Relaxed structures from a DFT study of one HF molecule in amorphous SiOₓ with x = 1.5 (modelled as Si44O66)

They can include metastable forms, forms that only their symmetry keeps from distorting, and reference structures, such as a clean host or a free molecule. Many lattices were held, and may come from another functional. Learned potentials proposed many of the starting structures, and made any amorphous part.

A cell of the film with one added HF (1 F, 1 H, 66 O and 44 Si atoms), relaxed in r2SCAN+rVV10:
112
Lattice="11.8016 -0.0292 0.0445 -0.0291 11.7264 -0.1155 0.044 -0.115 11.9625" pbc="T T T"
O 2.643 9.138 -0.071
Si 2.703 10.77 -0.048
O 5.676 7.783 0.266
O 8.4 2.566 0.425
O 10.659 1.232 0.536
Si 2.431 7.612 0.503
Si 4.541 6.669 0.636
O 10.442 5.005 0.673
O 7.787 5.112 0.719
Si 7.205 3.584 0.812
H 1.649 4.582 0.82
Si 9.15 5.953 0.981
O 8.893 9.577 1.002
O 6.415 11.446 0.966
F 2.159 4.981 1.528
O 0.824 0.778 2.143
Si 11.033 0.929 2.073
Si 2.118 11.54 2.121
O 4.806 6.127 2.175
O 9.237 6.471 2.514
Si 9.164 10.111 2.499
Si 6.265 11.001 2.532
O 10.251 11.315 2.481
O 5.382 9.611 2.601
O 11.736 7.186 2.748
Si 1.506 7.654 2.665
O 3.379 0.663 2.894
O 10.572 2.218 2.948
Si 6.686 3.058 2.975
O 7.76 10.663 3.104
O 5.277 2.322 3.208
O 7.931 2.054 3.4
Si 10.269 7.351 3.416
O 9.768 8.902 3.402
O 2.518 6.677 3.543
Si 4.822 0.824 3.623
Si 4.159 6.707 3.57
Si 1.832 9.775 3.628
Si 4.72 8.909 3.925
Si 9.399 2.432 4.044
O 6.716 4.317 4.011
O 3.342 9.707 4.325
O 9.25 3.999 4.533
O 0.753 10.123 4.802
O 4.686 5.934 4.89
O 10.343 6.815 4.928
O 4.658 0.714 5.234
Si 7.783 4.335 5.206
O 5.745 9.095 5.168
O 11.186 0.471 5.831
Si 9.763 1.224 5.936
O 8.555 0.132 6.028
O 7.778 5.739 5.981
Si 0.318 10.982 6.115
O 7.501 3.159 6.325
Si 4.341 5.69 6.444
Si 10.707 6.583 6.492
O 2.733 5.848 6.582
O 0.074 5.482 6.656
Si 6.081 9.626 6.671
Si 4.306 0.43 6.794
O 4.809 4.185 6.819
O 9.29 9.514 6.879
Si 8.113 10.637 6.89
O 11.375 7.942 7.079
O 4.984 10.761 7.146
O 9.71 2.169 7.289
Si 2.045 0.351 7.395
Si 8.605 5.97 7.391
Si 10.841 9.451 7.423
O 1.463 1.897 7.525
Si 1.473 5.374 7.49
O 5.089 6.699 7.475
O 4.894 1.68 7.689
Si 8.361 2.996 7.712
Si 4.382 3.193 8.04
Si 6.185 7.74 8.089
O 8.669 4.527 8.195
O 7.687 7.053 8.184
Si 2.048 3.24 8.311
O 8.014 11.225 8.407
O 7.575 2.129 8.834
O 1.499 6.414 8.751
O 2.034 11.396 8.785
O 5.067 3.777 9.401
Si 7.763 0.682 9.572
O 5.857 8.151 9.629
Si 10.957 9.503 9.738
Si 0.654 6.744 10.082
O 0.052 8.225 10.069
O 11.304 5.552 10.214
O 11.698 10.83 10.325
Si 1.389 11.522 10.278
O 9.513 9.297 10.435
O 6.491 0.268 10.482
O 9.099 0.773 10.477
Si 1.892 2.876 10.632
O 10.364 3.078 10.705
O 1.314 1.376 10.788
Si 4.777 3.838 10.994
Si 6.378 8.66 11.104
O 3.378 3.05 11.289
Si 11.185 4.345 11.286
O 1.597 6.638 11.38
Si 9.659 1.85 11.523
O 4.691 5.361 11.502
Si 5.838 10.946 11.458
O 4.237 11.194 11.501
O 0.901 3.827 11.569
Si 8.666 8.585 11.62
O 6.025 3.168 11.759
O 9.235 7.083 11.912

A cell of the film with one added HF (1 F, 1 H, 66 O and 44 Si atoms), relaxed in r2SCAN+rVV10:
112
Lattice="11.8016 -0.0292 0.0445 -0.0291 11.7264 -0.1155 0.044 -0.115 11.9625" pbc="T T T"
Si 2.715 10.793 -0.043
O 5.691 7.79 0.26
O 8.403 2.539 0.429
O 10.665 1.201 0.513
Si 2.451 7.638 0.476
Si 4.562 6.673 0.616
O 10.448 5.015 0.701
O 7.794 5.101 0.722
Si 7.22 3.57 0.813
Si 9.151 5.953 0.984
O 8.879 9.568 1.017
O 6.424 11.437 0.972
O 0.812 0.767 2.149
Si 11.023 0.929 2.06
Si 2.109 11.54 2.128
O 4.806 6.101 2.151
O 9.224 6.486 2.516
Si 9.156 10.115 2.508
Si 6.26 10.993 2.537
O 10.24 11.317 2.481
Si 1.498 7.664 2.635
O 5.377 9.599 2.6
O 11.727 7.202 2.727
O 3.371 0.658 2.904
O 10.541 2.228 2.898
Si 6.693 3.05 2.976
O 7.75 10.657 3.119
O 5.279 2.314 3.197
O 7.936 2.062 3.426
O 2.499 6.599 3.433
Si 10.263 7.361 3.408
O 9.767 8.91 3.415
Si 4.142 6.686 3.539
Si 4.818 0.822 3.623
Si 1.835 9.77 3.637
Si 4.715 8.891 3.918
Si 9.422 2.448 4.044
O 6.699 4.318 4.005
O 3.342 9.688 4.332
O 9.241 4.017 4.532
O 0.762 10.096 4.82
O 4.648 5.925 4.873
O 10.359 6.815 4.92
O 4.655 0.718 5.232
F 0.109 3.266 5.181
Si 7.769 4.334 5.197
O 5.739 9.061 5.164
H 11.787 4.062 5.685
O 11.178 0.432 5.841
Si 9.786 1.235 5.928
O 8.559 0.154 6.034
O 7.762 5.742 5.973
Si 0.329 10.969 6.129
O 7.493 3.162 6.319
Si 4.328 5.693 6.436
Si 10.685 6.594 6.491
O 0.065 5.465 6.627
O 2.718 5.854 6.582
Si 6.09 9.626 6.655
Si 4.307 0.432 6.793
O 4.798 4.191 6.814
O 9.305 9.527 6.883
Si 8.122 10.647 6.88
O 11.37 7.926 7.102
O 4.992 10.76 7.127
O 9.718 2.185 7.28
Si 2.049 0.347 7.412
Si 8.586 5.965 7.383
Si 10.851 9.447 7.443
Si 1.473 5.368 7.504
O 5.081 6.71 7.455
O 1.465 1.883 7.585
O 4.893 1.685 7.686
Si 8.36 2.994 7.701
Si 4.38 3.197 8.038
Si 6.18 7.747 8.08
O 8.665 4.527 8.186
O 7.68 7.053 8.18
Si 2.051 3.236 8.348
O 7.997 11.216 8.404
O 1.455 6.433 8.733
O 7.572 2.125 8.819
O 2.047 11.369 8.793
O 5.077 3.78 9.393
Si 7.768 0.684 9.564
O 5.852 8.156 9.622
Si 10.968 9.508 9.758
Si 0.649 6.744 10.096
O 0.058 8.231 10.107
O 11.307 5.558 10.251
O 11.71 10.837 10.334
Si 1.4 11.533 10.283
O 6.505 0.279 10.49
O 9.114 0.784 10.451
O 9.521 9.309 10.453
Si 1.897 2.904 10.682
O 10.362 3.096 10.729
O 1.341 1.385 10.787
Si 4.792 3.835 10.988
Si 6.382 8.673 11.091
O 3.403 3.049 11.306
Si 11.215 4.342 11.328
O 1.645 6.642 11.357
Si 9.669 1.848 11.517
O 4.702 5.365 11.486
Si 5.843 10.959 11.46
O 4.246 11.229 11.514
O 0.911 3.832 11.594
Si 8.665 8.588 11.624
O 6.042 3.172 11.752
O 9.222 7.082 11.913
O 2.734 9.042 11.88

A cell of the film with one added HF (1 F, 1 H, 66 O and 44 Si atoms), relaxed in r2SCAN+rVV10:
112
Lattice="11.8016 -0.0292 0.0445 -0.0291 11.7264 -0.1155 0.044 -0.115 11.9625" pbc="T T T"
Si 2.733 10.78 -0.068
O 2.484 9.163 -0.046
O 5.694 7.886 0.269
O 8.299 2.543 0.351
O 10.62 1.275 0.52
H 4.925 2.15 0.472
Si 2.4 7.621 0.467
Si 4.565 6.759 0.578
O 10.398 4.974 0.685
O 7.745 5.107 0.722
Si 7.158 3.586 0.811
F 4.348 1.538 0.919
O 6.373 11.36 0.913
Si 9.125 5.935 0.988
O 8.881 9.573 0.959
Si 11.033 0.918 2.036
O 0.82 0.712 2.073
O 4.79 6.131 2.096
Si 2.156 11.539 2.129
O 10.21 11.324 2.44
O 9.198 6.46 2.521
Si 9.133 10.112 2.458
Si 6.215 10.975 2.49
Si 1.479 7.613 2.627
O 5.315 9.599 2.616
O 11.703 7.166 2.706
O 10.617 2.201 2.946
Si 6.686 3.038 2.995
O 3.286 0.646 3.129
O 7.716 10.64 3.057
O 7.966 2.061 3.362
O 5.294 2.323 3.356
O 2.49 6.558 3.424
Si 10.244 7.355 3.393
O 9.747 8.905 3.361
Si 4.133 6.67 3.511
Si 1.814 9.737 3.596
Si 4.816 0.803 3.664
Si 4.676 8.876 3.936
Si 9.432 2.421 4.026
O 6.774 4.339 3.972
O 3.289 9.639 4.358
O 9.299 3.989 4.519
O 0.714 10.112 4.743
O 4.667 5.878 4.817
O 10.35 6.846 4.912
Si 7.831 4.34 5.178
O 5.702 9.049 5.179
O 4.791 0.604 5.278
O 11.207 0.466 5.818
Si 9.776 1.201 5.914
O 8.575 0.101 6.004
O 7.825 5.743 5.955
Si 0.335 10.967 6.079
O 7.526 3.166 6.293
Si 4.355 5.65 6.384
Si 10.736 6.59 6.467
O 0.103 5.485 6.592
O 2.757 5.859 6.558
O 4.795 4.132 6.742
Si 6.089 9.586 6.67
Si 4.351 0.38 6.823
O 9.312 9.506 6.901
Si 8.122 10.613 6.873
O 11.404 7.94 7.072
O 5.009 10.71 7.211
O 9.718 2.145 7.267
Si 2.072 0.326 7.371
Si 1.489 5.355 7.445
Si 8.649 5.96 7.37
O 5.147 6.636 7.404
Si 10.874 9.452 7.418
O 1.505 1.879 7.47
O 4.909 1.656 7.707
Si 8.381 2.991 7.683
Si 4.394 3.18 8.004
Si 6.213 7.687 8.056
O 8.707 4.515 8.167
O 7.727 7.033 8.168
Si 2.054 3.227 8.273
O 7.984 11.219 8.383
O 1.484 6.362 8.731
O 7.58 2.135 8.803
O 2.023 11.399 8.772
O 5.123 3.829 9.326
Si 7.761 0.688 9.541
O 5.867 8.06 9.603
Si 11.019 9.508 9.733
O 0.125 8.234 10.049
Si 0.657 6.724 10.066
O 11.255 5.593 10.232
O 11.725 10.846 10.341
Si 1.412 11.559 10.279
O 9.103 0.768 10.441
O 9.573 9.264 10.416
O 6.488 0.312 10.469
Si 1.854 2.951 10.602
O 10.286 3.116 10.684
O 1.372 1.414 10.775
Si 4.765 3.983 10.892
Si 6.443 8.644 11.028
O 3.349 3.262 11.191
Si 11.153 4.355 11.281
O 1.629 6.596 11.346
O 4.264 10.946 11.298
O 4.776 5.507 11.384
Si 5.874 10.893 11.37
Si 9.617 1.868 11.492
O 0.846 3.841 11.522
Si 8.701 8.559 11.583
O 5.909 3.224 11.784
O 9.242 7.06 11.918

A cell of the film with one added HF (1 F, 1 H, 66 O and 44 Si atoms), relaxed in r2SCAN+rVV10:
112
Lattice="11.8016 -0.0292 0.0445 -0.0291 11.7264 -0.1155 0.044 -0.115 11.9625" pbc="T T T"
O 9.225 7.183 -0.006
Si 2.719 10.75 -0.035
O 5.697 7.84 0.309
O 8.367 2.566 0.497
Si 2.431 7.609 0.491
O 10.641 1.246 0.566
Si 4.577 6.699 0.626
O 10.422 4.97 0.716
O 7.77 5.127 0.768
Si 7.179 3.603 0.855
Si 9.156 5.938 1.026
O 8.893 9.556 1.049
O 6.552 11.458 0.999
Si 11.031 0.934 2.096
Si 2.103 11.533 2.111
O 0.824 0.791 2.161
O 4.813 6.119 2.161
Si 9.185 10.104 2.538
O 10.273 11.303 2.497
O 9.24 6.464 2.558
O 5.413 9.644 2.627
Si 6.317 11.024 2.567
Si 1.501 7.66 2.656
O 3.402 0.646 2.824
O 11.739 7.177 2.764
O 10.554 2.206 2.987
Si 6.663 3.074 3.019
O 7.794 10.666 3.169
O 5.251 2.341 3.258
O 7.906 2.063 3.441
O 9.789 8.897 3.441
O 2.52 6.621 3.461
Si 10.277 7.344 3.451
Si 4.814 0.821 3.603
Si 4.162 6.718 3.552
Si 1.825 9.78 3.636
Si 4.725 8.925 3.929
Si 9.381 2.433 4.078
O 6.699 4.331 4.056
O 3.333 9.697 4.325
O 9.239 4.005 4.555
O 0.736 10.118 4.802
O 4.668 5.984 4.899
O 10.364 6.821 4.967
O 4.59 0.627 5.191
Si 7.779 4.348 5.241
O 5.726 9.099 5.194
O 11.178 0.474 5.855
Si 9.762 1.237 5.978
O 7.785 5.755 6.01
O 8.552 0.151 6.098
Si 0.337 10.996 6.119
O 7.507 3.174 6.362
Si 4.322 5.749 6.459
Si 10.714 6.598 6.537
O 2.713 5.885 6.593
O 0.065 5.484 6.696
Si 6.089 9.645 6.688
Si 4.326 0.462 6.786
O 4.824 4.265 6.84
Si 8.123 10.64 6.942
O 9.325 9.55 6.974
O 11.386 7.954 7.127
O 5.022 10.808 7.168
O 9.713 2.183 7.332
Si 2.06 0.358 7.409
Si 8.604 5.986 7.425
O 4.996 1.773 7.505
Si 1.475 5.366 7.516
O 5.058 6.769 7.489
Si 10.891 9.475 7.484
O 1.482 1.899 7.568
Si 8.364 3.012 7.749
Si 4.411 3.215 8.018
Si 6.181 7.772 8.111
O 8.663 4.543 8.232
O 7.673 7.066 8.209
Si 2.083 3.243 8.344
O 7.957 11.217 8.467
O 1.914 11.311 8.744
O 1.494 6.39 8.79
O 7.572 2.138 8.871
O 5.088 3.766 9.403
Si 7.735 0.694 9.608
O 5.869 8.184 9.659
F 4.043 1.065 9.808
Si 11.024 9.506 9.81
H 4.955 0.826 10.006
Si 0.65 6.706 10.125
O 0.084 8.203 10.128
O 11.275 5.546 10.26
Si 1.439 11.532 10.285
O 6.396 0.303 10.495
O 9.564 9.296 10.485
O 11.755 10.811 10.457
O 9.024 0.752 10.571
Si 1.904 2.915 10.682
O 10.286 3.082 10.731
O 1.383 1.38 10.794
Si 4.786 3.886 10.992
Si 6.444 8.655 11.122
Si 11.17 4.317 11.321
O 3.362 3.206 11.366
O 1.614 6.578 11.413
O 4.784 5.431 11.462
Si 5.908 10.911 11.545
Si 9.618 1.859 11.578
O 0.853 3.792 11.573
Si 8.715 8.568 11.655
O 4.317 11.084 11.713
O 6.013 3.19 11.781
O 2.653 9.005 11.856

A cell of the film with one added HF (1 F, 1 H, 66 O and 44 Si atoms), relaxed in r2SCAN+rVV10:
112
Lattice="12.3259 -0.014 -0.1018 -0.0141 12.1169 -0.0918 -0.1019 -0.0921 11.9295" pbc="T T T"
Si 10.477 4.601 -0.072
O 10.597 8.15 -0.126
O 0.118 1.212 0.002
O 4.178 2.405 0.098
O 3.399 9.714 0.462
O 11.317 3.422 0.611
Si 3.286 3.653 0.646
Si 6.356 11.117 0.742
Si 8.712 5.598 1.084
Si 8.505 10.282 1.14
Si 12.122 2.134 1.178
O 8.81 1.906 1.278
Si 7.432 2.84 1.386
O 4.306 4.66 1.447
O 0.139 7.039 1.401
Si 5.692 7.483 1.368
Si 4.727 9.602 1.421
O 7.816 4.369 1.733
O 9.425 11.507 1.724
O 6.217 0.227 1.927
O 2.645 6.684 2.077
O 11.189 1.308 2.226
Si 1.612 3.252 2.231
Si 9.622 0.912 2.34
Si 4.146 6.048 2.325
O 8.893 6.683 2.296
O 8.318 9.237 2.41
O 0.945 4.733 2.506
Si 1.105 6.341 2.473
Si 7.693 7.752 2.635
Si 6.2 1.544 2.842
O 4.326 10 2.96
O 4.667 1.888 3.175
O 2.284 2.764 3.651
O 0.683 6.921 3.92
O 7.034 1.25 4.224
O 7.238 7.553 4.174
O 2.28 8.959 4.22
Si 3.749 2.561 4.322
Si 8.663 1.393 4.428
Si 3.659 9.771 4.403
Si 4.481 5.571 4.61
O 8.952 2.975 4.722
O 4.441 3.93 4.808
Si 1.41 7.852 5.036
O 3.297 11.166 5.119
Si 6.604 6.444 5.19
O 4.698 8.914 5.317
O 7.668 5.245 5.37
O 3.696 1.606 5.603
O 9.118 0.478 5.685
Si 8.647 4.068 5.897
O 0.304 8.621 5.949
Si 2.91 6.485 6.17
Si 3.557 0.178 6.327
O 10.09 4.748 6.265
O 6.361 7.286 6.577
Si 5.087 8.274 6.776
O 2.144 5.214 6.855
O 7.377 11.17 6.977
O 4.875 11.933 7.066
Si 8.608 0.118 7.189
O 10.963 7.121 7.207
O 3.793 7.401 7.25
O 2.294 0.329 7.346
Si 12.074 8.289 7.334
Si 10.71 5.559 7.526
O 1.332 2.827 7.736
Si 7.681 3.068 7.822
O 5.466 9.461 7.79
Si 5.981 10.999 7.775
O 8.108 1.493 7.897
O 6.035 3.179 7.897
O 9.792 11.592 7.941
Si 1.33 4.433 8.043
O 12.104 4.876 7.972
O 11.478 9.608 8.02
O 1.005 7.745 8.309
Si 2.162 1.585 8.371
O 3.673 2.11 8.642
O 9.615 5.492 8.706
Si 10.652 10.662 8.929
Si 4.879 3.135 9.049
O 4.214 4.614 9.245
O 6.27 11.463 9.289
Si 8.579 4.484 9.464
O 1.441 1.111 9.728
O 11.671 11.601 9.747
Si 2.731 5.011 9.825
Si 1.699 7.857 9.766
O 2.515 9.236 9.887
O 7.382 5.449 10.035
O 2.696 6.619 10.015
O 9.714 9.835 9.952
O 3.941 11.353 10.453
Si 5.485 11.892 10.649
Si 0.567 0.198 10.737
O 9.453 3.826 10.682
O 8.085 7.948 10.796
F 8.668 0.509 10.898
O 0.527 7.825 10.876
Si 5.392 2.096 11.046
Si 2.819 10.345 11.024
O 11.382 5.623 11.199
O 2.51 4.313 11.285
Si 7.397 6.531 11.258
Si 9.276 8.977 11.251
O 1.475 11.179 11.325
H 8.751 1.122 11.622
O 5.87 6.883 11.725
Si 11.788 7.106 11.742
O 6.713 2.696 11.811

A cell of the film with one added HF (1 F, 1 H, 66 O and 44 Si atoms), relaxed in r2SCAN+rVV10:
112
Lattice="12.3259 -0.014 -0.1018 -0.0141 12.1169 -0.0918 -0.1019 -0.0921 11.9295" pbc="T T T"
Si 10.478 4.596 -0.07
O 10.594 8.138 -0.106
O 0.149 1.248 -0.01
O 4.183 2.407 0.078
O 3.382 9.729 0.475
O 11.325 3.435 0.636
Si 3.281 3.64 0.642
Si 6.354 11.119 0.758
Si 8.703 5.591 1.065
Si 12.123 2.136 1.184
Si 8.501 10.267 1.156
O 8.829 1.924 1.318
Si 7.449 2.814 1.326
O 4.293 4.666 1.425
O 0.132 7.018 1.419
Si 5.692 7.48 1.356
Si 4.72 9.597 1.421
O 7.772 4.365 1.66
O 9.422 11.496 1.715
O 6.214 0.19 1.98
O 2.644 6.694 2.083
O 11.205 1.274 2.211
Si 1.616 3.237 2.243
Si 9.627 0.907 2.329
Si 4.144 6.048 2.312
O 8.877 6.658 2.296
O 8.313 9.22 2.422
O 0.975 4.725 2.536
Si 1.11 6.335 2.49
Si 7.686 7.734 2.64
Si 6.215 1.562 2.816
O 4.33 9.984 2.966
O 4.68 1.911 3.145
O 2.287 2.727 3.657
O 0.685 6.92 3.935
O 7.053 1.319 4.207
O 7.24 7.528 4.18
O 2.289 8.95 4.239
Si 3.765 2.55 4.311
Si 8.688 1.398 4.422
Si 3.674 9.753 4.414
Si 4.485 5.564 4.596
O 9.023 2.97 4.729
O 4.426 3.927 4.807
Si 1.413 7.847 5.052
O 3.325 11.144 5.145
Si 6.608 6.415 5.192
O 4.714 8.887 5.318
O 7.648 5.195 5.36
O 3.747 1.583 5.586
O 9.092 0.472 5.691
Si 8.681 4.06 5.894
O 0.317 8.627 5.968
O 10.087 4.826 6.233
Si 2.922 6.47 6.163
Si 3.566 0.176 6.335
O 6.37 7.257 6.582
O 2.18 5.175 6.845
Si 5.099 8.249 6.779
O 7.344 11.171 6.969
O 4.835 11.927 7.147
Si 8.581 0.12 7.19
O 10.937 7.172 7.23
O 2.268 0.373 7.308
O 3.801 7.378 7.251
Si 12.075 8.31 7.351
Si 10.699 5.599 7.516
H 11.802 2.484 7.629
F 10.875 2.291 7.728
O 1.202 2.831 7.764
Si 7.698 3.066 7.819
O 5.466 9.44 7.793
Si 5.972 10.981 7.797
O 8.042 1.469 7.918
O 6.047 3.223 7.888
O 12.12 4.948 7.94
Si 1.329 4.468 8.046
O 11.506 9.641 8.04
O 9.736 11.563 7.961
O 0.996 7.741 8.327
Si 2.142 1.61 8.35
O 3.623 2.218 8.552
O 9.622 5.496 8.704
Si 10.655 10.684 8.935
Si 4.879 3.166 9.021
O 4.233 4.645 9.276
O 6.286 11.416 9.321
Si 8.596 4.476 9.46
O 1.473 1.114 9.722
O 11.656 11.666 9.729
Si 2.738 5.013 9.838
Si 1.688 7.855 9.785
O 2.512 9.229 9.896
O 7.394 5.444 10.027
O 2.681 6.616 10.036
O 9.747 9.872 10.001
O 3.929 11.344 10.45
Si 0.569 0.221 10.728
O 9.471 3.824 10.676
Si 5.469 11.882 10.654
O 8.101 7.952 10.765
O 0.524 7.83 10.902
Si 5.382 2.087 11.009
Si 2.803 10.344 11.029
O 11.39 5.618 11.202
Si 7.411 6.538 11.239
O 2.49 4.29 11.279
Si 9.282 8.971 11.265
O 1.454 11.178 11.306
O 6.733 2.643 11.745
O 5.885 6.899 11.71
Si 11.786 7.095 11.759

A cell of the film with one added HF (1 F, 1 H, 66 O and 44 Si atoms), relaxed in r2SCAN+rVV10:
112
Lattice="12.3259 -0.014 -0.1018 -0.0141 12.1169 -0.0918 -0.1019 -0.0921 11.9295" pbc="T T T"
Si 10.465 4.585 -0.058
O 10.644 8.206 -0.124
O 4.172 2.418 0.095
O 3.344 9.738 0.485
O 11.33 3.431 0.629
Si 3.278 3.662 0.639
Si 6.33 11.121 0.733
Si 8.701 5.559 1.115
Si 8.481 10.277 1.13
Si 12.121 2.127 1.181
O 8.826 1.955 1.333
Si 7.432 2.819 1.376
O 4.301 4.668 1.44
O 0.134 7.038 1.419
Si 5.691 7.49 1.384
Si 4.702 9.613 1.396
O 7.756 4.367 1.742
O 9.401 11.513 1.679
O 6.232 0.185 1.973
O 2.644 6.691 2.088
O 11.197 1.277 2.213
Si 1.608 3.254 2.229
Si 9.618 0.912 2.321
Si 4.142 6.047 2.327
O 8.89 6.676 2.297
O 8.312 9.236 2.407
O 0.949 4.735 2.517
Si 1.105 6.343 2.487
Si 7.697 7.751 2.639
Si 6.203 1.534 2.839
O 4.324 9.978 2.948
O 4.666 1.874 3.168
O 2.287 2.765 3.643
O 0.682 6.923 3.934
O 7.04 1.273 4.228
O 7.24 7.545 4.173
O 2.263 8.977 4.222
Si 3.753 2.559 4.311
Si 8.674 1.389 4.416
Si 3.658 9.766 4.393
Si 4.487 5.57 4.61
O 8.974 2.973 4.713
O 4.447 3.929 4.792
Si 1.41 7.862 5.042
O 3.324 11.164 5.115
Si 6.61 6.437 5.195
O 4.689 8.883 5.291
O 7.677 5.24 5.376
O 3.691 1.613 5.597
O 9.119 0.485 5.688
Si 8.658 4.057 5.891
O 0.305 8.625 5.965
Si 2.914 6.491 6.168
Si 3.562 0.185 6.32
O 10.097 4.739 6.268
O 6.365 7.288 6.576
O 2.14 5.221 6.846
Si 5.088 8.278 6.763
O 7.375 11.183 6.986
O 4.878 11.963 7.067
Si 8.613 0.118 7.185
O 10.963 7.116 7.209
O 3.8 7.401 7.25
O 2.292 0.332 7.331
Si 12.079 8.276 7.347
Si 10.712 5.554 7.529
O 1.335 2.834 7.733
O 5.461 9.484 7.747
Si 7.69 3.058 7.817
Si 5.974 11.018 7.777
O 8.136 1.487 7.926
O 6.045 3.162 7.893
O 9.796 11.575 7.928
Si 1.334 4.44 8.04
O 12.106 4.877 7.982
O 11.486 9.586 8.058
O 1.01 7.721 8.314
Si 2.161 1.585 8.361
O 3.669 2.112 8.636
O 9.611 5.49 8.705
Si 10.65 10.657 8.931
Si 4.883 3.129 9.042
O 4.227 4.614 9.23
O 6.249 11.493 9.293
Si 8.59 4.466 9.461
O 1.431 1.102 9.709
Si 2.747 5.022 9.813
Si 1.716 7.851 9.766
O 11.638 11.624 9.753
O 2.488 9.252 9.879
O 7.385 5.42 10.046
O 2.745 6.634 10.001
O 9.682 9.87 9.964
O 3.887 11.406 10.466
F 5.326 9.027 10.557
Si 0.557 0.203 10.729
O 9.465 3.815 10.678
Si 5.441 11.9 10.65
O 8.144 7.891 10.794
O 0.559 7.775 10.886
H 5.482 8.113 10.852
Si 5.384 2.099 11.042
Si 2.8 10.351 11.024
O 11.339 5.638 11.224
O 2.517 4.332 11.275
Si 7.447 6.491 11.27
Si 9.284 8.976 11.257
O 1.439 11.169 11.316
O 5.896 6.906 11.702
O 6.717 2.681 11.796
Si 11.795 7.108 11.756
O 0.024 1.143 11.916

A cell of the film with one added HF (1 F, 1 H, 66 O and 44 Si atoms), relaxed in r2SCAN+rVV10:
112
Lattice="12.3259 -0.014 -0.1018 -0.0141 12.1169 -0.0918 -0.1019 -0.0921 11.9295" pbc="T T T"
Si 10.476 4.588 -0.063
O 10.611 8.167 -0.139
O 0.146 1.22 0
O 4.206 2.443 0.113
O 3.383 9.676 0.447
O 11.329 3.417 0.617
Si 3.277 3.667 0.647
Si 6.339 11.116 0.74
Si 8.702 5.593 1.076
Si 8.494 10.28 1.15
Si 12.134 2.125 1.183
O 8.824 1.954 1.353
Si 7.443 2.836 1.355
O 0.121 7.04 1.422
Si 5.693 7.489 1.357
Si 4.709 9.595 1.406
O 4.285 4.683 1.451
O 7.757 4.386 1.693
O 9.409 11.517 1.704
F 2.952 0.369 1.75
O 6.185 0.212 1.941
O 2.636 6.711 2.094
H 3.636 0.831 2.226
O 11.204 1.284 2.222
Si 1.611 3.254 2.237
Si 9.63 0.918 2.336
Si 4.138 6.072 2.324
O 8.883 6.677 2.292
O 8.313 9.237 2.418
O 0.956 4.741 2.522
Si 1.099 6.351 2.49
Si 7.687 7.75 2.635
Si 6.21 1.55 2.824
O 4.339 9.967 2.957
O 4.637 1.826 3.166
O 2.299 2.788 3.663
O 0.679 6.935 3.937
O 7.034 1.277 4.211
O 7.245 7.552 4.178
O 2.28 8.976 4.245
Si 3.758 2.573 4.33
Si 8.671 1.395 4.42
Si 3.665 9.782 4.401
Si 4.497 5.579 4.601
O 8.958 2.978 4.716
O 4.51 3.926 4.751
Si 1.416 7.86 5.051
O 3.325 11.203 5.08
Si 6.61 6.451 5.198
O 4.697 8.939 5.337
O 7.663 5.243 5.388
O 3.721 1.633 5.62
O 9.096 0.488 5.695
Si 8.65 4.063 5.896
O 0.32 8.632 5.976
Si 2.917 6.474 6.169
Si 3.562 0.19 6.319
O 10.091 4.747 6.26
O 6.365 7.3 6.58
O 2.153 5.197 6.847
Si 5.086 8.28 6.786
O 7.361 11.178 6.993
O 4.861 11.927 7.077
Si 8.598 0.118 7.194
O 10.963 7.122 7.197
O 3.798 7.391 7.249
O 2.286 0.333 7.32
Si 12.079 8.281 7.352
Si 10.712 5.559 7.519
O 1.325 2.82 7.74
Si 7.689 3.064 7.827
O 5.462 9.459 7.813
Si 5.968 10.999 7.792
O 8.123 1.487 7.937
O 6.042 3.166 7.892
O 9.783 11.57 7.929
Si 1.33 4.428 8.039
O 12.107 4.878 7.96
O 11.486 9.591 8.063
O 0.999 7.715 8.325
Si 2.161 1.576 8.363
O 3.674 2.1 8.625
O 9.619 5.497 8.699
Si 10.653 10.667 8.935
Si 4.88 3.123 9.038
O 4.214 4.599 9.239
O 6.256 11.475 9.307
Si 8.587 4.489 9.462
O 1.458 1.087 9.723
O 11.638 11.652 9.738
Si 2.732 5 9.819
Si 1.709 7.838 9.774
O 2.525 9.217 9.873
O 7.387 5.454 10.026
O 2.712 6.606 10.014
O 9.697 9.888 9.982
O 3.909 11.344 10.454
Si 0.565 0.195 10.735
O 9.462 3.83 10.675
Si 5.44 11.896 10.657
O 8.093 7.954 10.782
O 0.551 7.804 10.898
Si 5.39 2.098 11.04
Si 2.794 10.326 11.025
O 11.374 5.624 11.216
Si 7.407 6.537 11.248
O 2.499 4.303 11.277
Si 9.275 8.982 11.26
O 1.423 11.121 11.287
O 5.88 6.886 11.717
O 6.745 2.65 11.773
Si 11.79 7.103 11.754
